Calculated properties

LC-ωPBE-D3(BJ)/SMD//B3LYP-D4 run on the aqueous cleavage of the Ga-N bond of GaCl2(H2O)-NH2 (a cluster model of GaN) by HF, 3 further explicit waters, etchant at 1 mol/L, a path on which the metal first binds the new group (remark: this method missed its lab check; includes the metal's uptake of water; the metal may hold too few waters) finished: relative free energy of the pre-cleavage intermediate carrying a new non-aqua ligand on the metal (25 °C, sum of isolated reactants set to zero) = 13.3 kJ/mol, free energy of the second transition state (Ga–N bond breaking and hydrogen transfer) with respect to the isolated reactants at 25 °C = 48.2 kJ/mol